Calculated properties

Q: What does HSE06-D3(BJ)//r²SCAN+rVV10 give for the etch step (*Si)SiH3 + *Si-H → *Si-*Si + SiH4(g) (SiH4 leaving, with a neighbour's H; once the site has reacted with 2 H2) on H-Si(110) surface with each top Si atom singly terminated (1.25 nm² surface cell) (remark: r2SCAN+rVV10 missed its lab check on barriers; a higher saddle may lie on the way; the saddle covers only part of the step)?
A: The activation energy Ea is 1.67 eV.

Task: estimate the PW6B95-D3(BJ)//ωB97X-D3(BJ) result for the reaction Ti(CH₃)Cl₃(g) + SiHCl₃(g) → Ti(SiCl₃)(CH₃)Cl₂(g) + HCl(g) (remark: not checked against measurements).
Answer: enthalpy change of the reaction at 298 K 172.2 kJ mol⁻¹

Task: estimate the LAK on r²SCAN geometries result for a Ga atom (bonded to 4 O; 3.40 Å from the defect) at interstitial H (charge +1; as a hydroxyl; nearest metals Ga at 2.4 Å, Ga at 2.5 Å, In at 2.5 Å, Ga at 2.7 Å and Ga at 3.3 Å) in amorphous oxide of In and Ga in the atomic ratio 1:5 (remark: such values missed their lab check; a learned potential made the glass).
Answer: C_Q(⁷¹Ga) 17.8 MHz

Task: estimate the DD-PBE0 on HSE06 geometries result for Si_Al-Hf_Al in wurtzite AlN in P6₃mc, No. 186 (charge +1, spin 1/2, about C1 symmetry, nucleus: Al with 4 N at 1.86 to 1.89 Å, 3.18 Å from the atom with the most spin) (remark: sensitive to the k-mesh; the isotropic part lacks core polarization).
Answer: ²⁷Al Fermi contact coupling A_iso 33.0 MHz and ²⁷Al dipolar hyperfine coupling b (A∥ = a_iso + 2b) 2.22 MHz

Task: estimate the DD-PBE0 on HSE06 geometries result for Ba on Hf's site next to interstitial Cu in monoclinic HfO2 in P21/c (charge +1, spin 1, about C1 symmetry, nucleus: Hf with 7 O at 2.03 to 2.37 Å, 3.35 Å from the atom with the most spin).
Answer: Voronoi atomic spin population ρ -0.012 electrons

Task: estimate the HSE06 ΔSCF on r²SCAN+rVV10 geometries result for a C atom (in C5H14OSbSiTe; bonded to 3 H and C) of the adsorbed product of the step O-Sb(OEt)2* + Te(SiMe3)2 → O-Sb(OEt)(Te(SiMe3))* + SiMe3(OEt) (earlier: Sb(OEt)3 binds at O-H and loses OEt as EtOH) on α-cristobalite SiO₂(101) surface with 4.9 single silanol groups per nm² (surface concentration Γ = 0.61 nm⁻²) (remark: not checked against measurements; the product may have lower forms; less sure, as electrons probably drifted into a level that the hole pulls down).
Answer: core-level C 1s binding-energy shift (relative to C bonded to 3 H and C in gaseous Sb(OEt)3) -0.17 eV

Q: What does PBEsol give for interstitial B at the coincidence interface of Al₃Sc(111) with O-terminated α-quartz SiO₂(0001) (interfacial solute density of one atom per 0.87 nm², 3:4 surface cells in coincidence at 30°, SiO₂ side strained by 1.7% and 1.7%) (remark: not checked against measurements; an idealized interface, with no sites tried inside the SiO2; the partner has distorted; depends on the coverage, as the displaced atoms near their own image; may depend strongly on the coverage; a lower structure may exist)?
A: The ΔE_seg for the preferred segregation site, vs an interstitial site in bulk Al₃Sc (<0 = bound) is -1.84 eV.

Q: What does HSE06 give for Ge_Ga-Ca_Ga in monoclinic Ga₂O₃ (most favourable atomic arrangement for each defect charge) (remark: not checked against measurements)?
A: The trap level Et − Ev (+/0) is 0.51 eV, the rate of change with pressure of ET − EV for the (+1/0) level is -6 meV/GPa and the shift per unit pressure of the (+1/0) trap depth measured from the conduction band edge, EC − ET is 52 meV/GPa.

Task: estimate the r²SCAN+rVV10 result for Ir(111) carrying 0.25 ML fcc-site O in a (2×2) overlayer, with 11.8 F atoms per nm² adsorbed (1.02 nm² surface cell) (remark: a rebuilt layer, which a real surface needn't reach; r2SCAN+rVV10's magnetism here may be an artefact).
Answer: q_Ir from Bader analysis before modification, averaged over surface Ir that will bond to 1 added F 0.17 e, mean net atomic charge (Bader) after modification, surface Ir with 1 added F neighbours 0.47 e, mean length of the intact back bonds to Ir, O before the modification (surface Ir bonded to 1 F of the added atoms) 2.709 Å and mean length of the intact back bonds to Ir, O after the modification (surface Ir bonded to 1 F of the added atoms) 2.692 Å

Task: estimate the PBEsol result for the band of the C-C stretch of CH bonded to two C (mixed with the bend of CH bonded to two C and Co; the 4th highest in wavenumber of 4 such; one mode per cell) at the reacting site after the step aniline → NHPh* + H* (aniline dissociates at a bond to H) on Co(0001) (clean) (cell area 0.8 nm²) (remark: such values missed their lab check in r2SCAN+rVV10; the product may have lower forms).
Answer: harm. freq. 904 1/cm

Task: estimate the r²SCAN+rVV10 result for β-Si₃N₄(0001) with 6.0 Si-H and 6.0 NH per nm² and adsorbed NH₂ (adsorbed without dissociation, 0.67/nm²) (remark: at best metastable, as a reacted form is lower in r2SCAN+rVV10).
Answer: minimum H-bond length, surface N-H···N (H···acceptor distance) 2.34 Å and largest change in N-H bond length on adsorption 0.001 Å

Q: What does HSE06 give for an O vacancy with Mg in place of Hf beside it near the interface of amorphous HfO2 on amorphous SiO2 (d_int = 0.3 Å (in a-HfO₂, from interface #1)) (remark: one site in one model; shallow levels aren't counted)?
A: The stable charge state at the a-HfO₂ VBM is 0.00 e and the thermodynamically stable charge state for EF at the a-HfO₂ CBM is -2 e.

Q: What does rev-vdW-DF2 give for the band of the Ge-Si stretch of Si bonded to three C and Ge (mixed with the motion of the slab's own bonds; one mode per cell) at the reacting site after the step SiMe3(NMe2) → SiMe3* + NMe2* on clean p(2×2)-reconstructed Ge(100) surface with asymmetric dimers (cell area 1.3 nm²) (remark: the product may have lower forms)?
A: The harm. freq. is 331 1/cm.

Task: estimate the RPBE//rev-vdW-DF2 result for AlCl₃(ad) → AlCl₂(ad) + Cl(ad) on Al/Ni-terminated NiAl(110) precovered with PF₃ at 3.2 × 10¹⁴ cm⁻² (surface cell area 0.94 nm²) (remark: the reactant is unbound in this method, so this means little).
Answer: activation barrier relative to the adsorbed reactant 0.23 eV

Task: estimate the CCSD(T)//ωB97X-D3(BJ) result for the gas-phase dissociative ionization e⁻ + SeMe(NiPr2) → SeMe + NiPr2⁺ (rearranged) + 2 e⁻ (remark: not checked against measurements).
Answer: thermodynamic energy threshold E_thr at 0 K 6.69 eV

Q: What does r²SCAN give for a Ga atom (bonded to 4 O at 1.81 to 1.89 Å) in amorphous oxide of In and Ga in the atomic ratio 1:1 (defect-free, melt-quenched sample 5) (remark: such values missed their lab check; a learned potential made the glass)?
A: The C_Q(⁷¹Ga) is 21.3 MHz and the quadrupole asymmetry parameter η is 0.34.

Task: estimate the r²SCAN+rVV10//rev-vdW-DF2 result for the breakup of surface-bound ScCl₃ into an adsorbed ScCl₂ fragment and one chlorine adatom on the scandium/silicon-terminated (010) face of ScSi (c the shortest axis, b the longest) (remark: this method puts whole depositions too far uphill).
Answer: ΔrE for separately adsorbed species 0.55 eV

Q: What does harmonic transition-state theory on r²SCAN+rVV10//rev-vdW-DF2 give for the reaction Ru(PF3)5* → Ru(PF3)4* + PF3* on Ru(0001) precovered with 7.5 H per nm² (1.59 nm² cell) (remark: the same calculation in rev-vdW-DF2 missed its lab check on clean surfaces' barriers; the barrier may be too high, as the path starts above the reactants' lowest state; no saddle was found on the path; may be too fast, as any rise to the separated fragments isn't counted)?
A: The 200 °C forward rate constant, log10(k/s⁻¹) is 1.5, the 300 °C forward rate constant, log10(k/s⁻¹) is 3.3, the 400 °C forward rate constant, log10(k/s⁻¹) is 4.5 and the common logarithm of the reaction probability per surface collision from the gas phase at 300 °C, layer blocking not included is -7.7.

Task: estimate the r²SCAN with HSE06 band edges result for Gd_Zn in Zn₄SeS₃ in P-43m, No. 215 (alloy with an ordered atomic arrangement) (remark: a charge may not be stable; the host's gap may be too narrow; the carriers may be the host's own; this method missed its lab check; 4f levels left out).
Answer: trap level Et − Ev (+/-) 2.98 eV and trap depth Ec − Et (+/-) 0.06 eV

Q: What does LAK on r²SCAN geometries give for an O atom (bonded to 3 Ga; 3.51 Å from the defect) at an O vacancy (charge +2; the missing O was bonded to 1 In, 2 Ga and 1 Zn; nearest metals In at 2.0 Å, Ga at 2.3 Å, Zn at 2.4 Å, Ga at 2.4 Å and In at 2.7 Å) in amorphous In-Ga-Zn-O (In:Ga:Zn = 1:3:2) (remark: such values missed their lab check; a learned potential made the glass; includes a lasting rearrangement of the glass)?
A: The ¹⁷O quadrupolar coupling constant C_Q is 4.78 MHz.

Task: estimate the r²SCAN result for a Zn atom (bonded to 4 O; 2.69 Å from the defect) at an O vacancy (charge 0; the missing O was bonded to 1 In and 3 Zn; nearest metals In at 2.1 Å, Zn at 2.2 Å, Zn at 2.5 Å, Zn at 2.7 Å and Zn at 3.1 Å) in amorphous oxide of In and Zn in the atomic ratio 1:5 (remark: such values missed their lab check; a learned potential made the glass; it may ionize in a larger cell).
Answer: electric quadrupole interaction constant C_Q(⁶⁷Zn) -35.1 MHz and quadrupole asymmetry parameter η 0.76

Q: What does r²SCAN give for H_i near the a-Al₂O₃/bixbyite In₂O₃(001) interface (at a depth of 1.3 Å inside bixbyite In₂O₃ measured from interface 2, with 1 O bond(s) in the +1 charge state and 1 In bond(s) in the -1 charge state) (remark: one site in one model; shallow levels aren't counted)?
A: The q (stable for all EF in the bixbyite In₂O₃ gap) is 1 e.

Q: What does r²SCAN give for an O atom (bonded to 1 In and 2 Ga at 1.83 to 2.12 Å) (the lower in coupling of 2 such) in amorphous In-Ga oxide (In:Ga = 1:2) (defect-free, quenched sample 8) (remark: such values missed their lab check; a learned potential made the glass)?
A: The ¹⁷O quadrupolar coupling constant C_Q is 5.66 MHz and the quadrupole asymmetry parameter η is 0.67.

Task: estimate the r²SCAN molecular dynamics result for the recoil ejection of O from the surface of fluorinated α-Al₂O₃(0001) with 15.3 bridging F per nm² (O recoil of 20.51 eV, one trajectory, polar 25° from the outward normal, azimuth random among open directions, O 2.07 Å below the topmost atom with 4 bonds to surface Al atoms, 1.37 nm² cell, 0 K).
Answer: surface-normal KE of O (t = 67.84 fs) 0.70 eV, surface-normal KE of O (t = 85.84 fs) 0.64 eV and surface-normal KE of O (t = 103.58 fs) 0.66 eV

Q: What does r²SCAN give for La diffusion via vacancies in AuAl₂ in Fm-3m, No. 225 (substitutional on the Al site, paired with V_Al) (remark: this method missed its lab check; an upper bound)?
A: The extrinsic diffusion activation energy (fixed vacancy concentration) is -0.41 eV.

Q: What does LAK on r²SCAN geometries give for an H atom (of a hydroxyl; nearest O at 0.974 and 2.05 Å; its O has In at 2.19 Å (which has 5 O), In at 2.31 Å (6 O), In at 2.47 Å (5 O)) at interstitial H (charge +1; as a hydroxyl; nearest metals In at 2.6 Å, In at 2.7 Å, In at 3.1 Å, In at 3.3 Å and In at 3.4 Å) in amorphous In2O3 (remark: such values missed their lab check, which had only other elements; a learned potential made the glass; includes a lasting rearrangement of the glass)?
A: The nuclear quadrupole coupling constant C_Q of ²H is 0.275 MHz and the quadrupole asymmetry parameter η is 0.06.

Q: What does r²SCAN give for Hᵢ in zircon (ZrSiO₄) (charge -1, C2h symmetry, atom: the defect's H, with 2 Si as neighbours)?
A: The Einstein wavenumber ν̃_E in the stiffest direction with the remaining atoms held fixed is 2120 1/cm, the single-atom vibrational frequency along the axis of intermediate stiffness with all other atoms frozen is 1408 1/cm and the Einstein wavenumber along the softest principal axis (all other atoms fixed) is 962 1/cm.

Q: What does transition-state theory on r²SCAN+rVV10 give for the reaction Si-CH3 + CH3OH → Si-OCH3 + CH4 of one molecule with one Si-CH3 bond in Si₄₀C₄₄H₆₀ model of a-SiC:H at 42 at% H (at one 1.89 Å Si–C bond chosen for a low-energy product, with the attacked Si bonded to 4 C and the leaving C bonded to 3 H and 1 Si at 104°, 109° and 122° to the bond) (remark: not checked against measurements; the glass is a bond-switching model; no tunnelling or back reaction)?
A: The log10(A/s⁻¹) at 900 °C (ZPE term included in A) is 12.3.

Task: estimate the r²SCAN-D4/SMD//B3LYP-D4 result for the aqueous Al(OH)₂(H₂O)-AsH₂ + HCl reaction (Al–As cleavage, AlAs cluster model) (direct mechanism with no adduct intermediate, 3 additional explicit waters, preformed etchant complex at 1 mol/L) (remark: this method missed its lab check; the change with temperature is unreliable; the metal has fewer neighbors than in many solids, so may react far more easily than its film; the metal may hold too few waters; ωB97M-V's barriers on metals are below measured ones).
Answer: log₁₀(k_TST/s⁻¹) per bond (80 °C, [preassociated etchant] = 1 M) 7.1

Task: estimate the HSE06 result for La_Mo in 2H-MoTe₂ in P6₃/mmc, No. 194.
Answer: d_min(La–Te), q = 0 3.01 Å, Δr(La) from the lattice site, q = 0 0.02 Å, d_min(La–Te), q = -1 3.02 Å, Δr(La) from the lattice site, q = -1 0.04 Å, d_min(La–Te), q = -2 3.00 Å and Δr(La) from the lattice site, q = -2 0.01 Å

Q: What does harmonic transition-state theory on rev-vdW-DF2 give for the step with initial state CH* and final state C* + H* on Rh (100) (remark: this method missed its lab check on barriers)?
A: The 200 °C forward rate constant, log10(k/s⁻¹) is 7.6, the 300 °C forward rate constant, log10(k/s⁻¹) is 8.6, the 400 °C forward rate constant, log10(k/s⁻¹) is 9.3 and the base-10 logarithm of the per-site reverse rate constant in s⁻¹ at 300 °C and unit coverages is 5.8.

Q: What does HSE06 ΔSCF on r²SCAN geometries give for an O atom (neighbours Zn at 1.98 Å (which has 3 O), In at 2.05 Å (3 O), In at 2.20 Å (6 O), Zn at 2.38 Å (5 O); 2.9 Å from the defect) at an O vacancy holding one H (charge -1; as H on metal; the missing O was bonded to 1 In and 2 Zn; nearest metals Zn at 1.9 Å, Zn at 2.0 Å, In at 2.4 Å, In at 2.7 Å and Zn at 2.8 Å) in amorphous In-Ga-Zn-O (In:Ga:Zn = 5:1:6) (remark: not checked against measurements; a learned potential made the glass; metals trap two of the electrons, and in HSE06 such forms are almost never as stable as charge +1; without the cell's charged background, about 0.2 eV higher per unit of positive charge)?
A: The O 1s core-level shift (CLS) from the mean O binding energy in the pristine film is -0.09 eV.